DFT (r2SCAN) run on copper dialuminide (I4/mcm, no. 140), substrate-free layer, 0.75 nm thick, parallel to the (101) plane, slab of 12 atomic layers cleaved to leave Al 0.34 Å above the underlying Cu plane on each face, upper face carrying an ordered array of 4.3 H adatoms per nm² finished: relaxed interlayer distance between layers 1 and 2 from the top = 0.148 Å, relaxed interlayer distance between layers 2 and 3 from the top = 0.570 Å, relaxed interlayer distance between layers 3 and 4 from the top = 1.092 Å
DFT (r2SCAN) run on PtAl intermetallic (P2₁3, no. 198), substrate-free layer, 2.19 nm thick, parallel to the (100) plane, thickness 18 atomic layers, two mixed Al/Pt surfaces, each cut 0.92 Å above the underlying Al/Pt layer finished: relaxed interlayer distance between layers 1 and 2 from the top = 0.728 Å, relaxed interlayer distance between layers 2 and 3 from the top = 1.618 Å, relaxed interlayer distance between layers 3 and 4 from the top = 0.858 Å